{"compound": "Hf₂Ta₃VC₆(100) surface", "space_group": "C2/m", "system": "4.7 Å slab", "method": "r2SCAN", "work function [eV]": 3.61}
{"compound": "SrPdGa2", "space_group": "R-3m", "system": "(11-20) surface, 10.8 Å film", "method": "LDA", "remark": "doubtful: it includes the strain energy of another functional's geometry", "surface energy [J/m²]": 1.08}
{"compound": "Ni₅Zn₂As", "space_group": "I4/mmm", "method": "PET-OMat-S (machine-learned potential)", "volume [Å³ per atom]": 11.8}
{"compound": "Sr₂In₃(100) surface", "space_group": "Fdd2", "system": "8.5 Å slab", "method": "r2SCAN", "density of states within about 0.2 eV of the Fermi level [states/eV per atom]": 0.668}
{"compound": "Sc4PdZnAl2", "space_group": "R-3m", "method": "r2SCAN", "lattice constant a [Å]": 4.749, "lattice constant c [Å]": 23.23}
{"compound": "FeCo₃(100) surface", "space_group": "I4/mmm", "system": "3.5 Å slab", "method": "LDA", "density of states within about 0.2 eV of the Fermi level [states/eV per atom]": 1.381, "spin polarisation near the Fermi level [%]": -64.81, "largest spin moment on one atom [μB]": 2.733}
{"compound": "SrZn", "space_group": "Pnma", "system": "(001) surface, 6.2 Å film", "method": "r2SCAN-L", "work function [eV]": 2.73}
{"compound": "SrCuNiP₂", "space_group": "I4̄m2", "system": "Co substitutional on Ni, site fraction 1/5", "method": "LDA", "remark": "doubtful: it includes the strain energy of another functional's geometry", "substitution energy [eV]": 0.26}
{"compound": "Ba₃Zr₂PbO₉", "space_group": "P3̄m1", "system": "Sc substitutional on Zr, site fraction 1/6", "method": "PBEsol", "substitution energy [eV]": 2.53}
{"compound": "Sr₂FeTaO₆", "system": "(010)-oriented slab, ~11 Å thick, outermost O replaced by S", "method": "r2SCAN", "net moment [μB per atom]": 0.50}
{"compound": "Fr2ZnTe2", "space_group": "C2/c", "system": "neutral H interstitial, 30-atom cell", "method": "PBEsol", "net spin moment of the cell [μB]": 1, "largest spin moment on one atom [μB]": 0.569}
{"compound": "FeB4O7", "space_group": "Cmcm", "method": "r2SCAN+rVV10", "largest spin moment on one atom [μB]": 3.502}
{"compound": "Nb3Ni5Sb5", "space_group": "C2", "method": "PBEsol", "computed band gap [eV]": 0.43}
{"compound": "K₆O₂Se(112̄0) surface", "space_group": "P3̄1m", "system": "10.3 Å slab", "method": "r2SCAN+D3(BJ)-ATM", "surface energy [J/m²]": 0.34}
{"compound": "ordered NbNiGe₀.₅Si₀.₅(110) surface", "space_group": "Pmc2₁", "system": "9.8 Å slab", "method": "vdW-DF-cx", "computed band gap [eV]": 0.00}
{"compound": "NbTi₂Se₆", "space_group": "C2/m", "method": "optB88-vdW", "density of states within about 0.4 eV of the Fermi level [states/eV per atom]": 0.482}
{"compound": "CaMg₂Pd₉", "space_group": "P4/mmm", "system": "Zn substitutional on Mg, site fraction 1/4", "method": "r2SCAN", "density of states within about 0.4 eV of the Fermi level [states/eV per atom]": 0.782}
{"compound": "MgLaCuGa", "space_group": "F4̄3m", "system": "neutral La antisite on the Mg site, relative to the pure elements, supercell of 32 atoms", "method": "PBEsol", "remark": "doubtful", "defect formation energy [eV]": 0.78}
{"compound": "Hf₂VS₄Se₂", "space_group": "C2/m", "system": "two-dimensional crystal, 2 layers thick", "method": "rVV10", "net moment [μB per atom]": 0.12}
{"compound": "IrCo₁₄Pt", "space_group": "P4/mmm", "system": "neutral Ir antisite on the Co site (site 3 of 5), 32 atoms/cell", "method": "PBEsol", "mean outward shift of the defect site's first shell of neighbours [Å]": 0.034, "largest shift of a host atom [Å]": 0.058}
{"compound": "Co₂Ni₃", "space_group": "C2/m", "method": "MACE-MPA-0 (machine-learned potential)", "bulk modulus [GPa]": 221}
{"compound": "HfZrO4", "space_group": "I41/amd", "system": "(110) surface, 7.1 Å film", "method": "HSE06", "electron affinity [eV]": 1.42}
{"compound": "Rb2AgTaS4", "space_group": "Fddd", "system": "(010) surface, 16.9 Å film", "method": "HSEsol", "computed smallest direct gap [eV]": 2.885}
{"compound": "CuSiF₆", "space_group": "P1̄", "system": "neutral F self-interstitial, 32 atoms/cell", "method": "HSE06", "computed widest gap near the Fermi level [eV]": 3.234, "computed gap between filled and empty levels [eV]": 2.089, "net spin moment of the cell [μB]": 5, "largest spin moment on one atom [μB]": 1.150}
{"compound": "Y₆PtZn₅(010) surface", "space_group": "Cmmm", "system": "14.9 Å slab", "method": "r2SCAN", "density of states within about 0.2 eV of the Fermi level [states/eV per atom]": 0.637}
{"compound": "Ca₃MgTi₄O₁₂", "space_group": "Pm", "method": "rSCAN", "remark": "doubtful: it includes the strain energy of another functional's geometry", "energy of mixing from CaTiO3 and MgTiO3 in the Pnma structure [meV/atom]": 18.41}
{"compound": "zinc-blende InP", "space_group": "F4̄3m", "system": "Lu substitutional on In, site fraction 1/16", "method": "rVV10", "remark": "doubtful: it includes the strain energy of another functional's geometry", "substitution energy [eV]": -1.36}
{"compound": "Mn3FeAl2B4", "space_group": "Cm", "method": "PBEsol", "volume [Å³ per atom]": 9.0}
{"compound": "Pt3Pd2Zn4", "space_group": "P-3m1", "system": "(10-10) surface, 11.1 Å film", "method": "r2SCAN", "density of states within about 0.2 eV of the Fermi level [states/eV per atom]": 0.355}
{"compound": "CaY₆Se₈", "space_group": "Fm3̄m", "system": "neutral vacancy on the Ca sublattice, relative to the pure elements, supercell of 60 atoms", "method": "r2SCAN+SOC", "remark": "doubtful", "defect formation energy [eV]": 2.06}
{"compound": "SnGe15", "space_group": "R3m", "method": "r2SCAN", "computed gap between filled and empty levels [eV]": 0.000}
{"compound": "MgGdIn", "space_group": "P-62m", "system": "neutral In vacancy (next to 3 Gd and 6 Mg), 27-atom cell, from the pure elements", "method": "r2SCAN", "remark": "doubtful: it includes the strain energy of another functional's geometry", "defect formation energy [eV]": 2.21}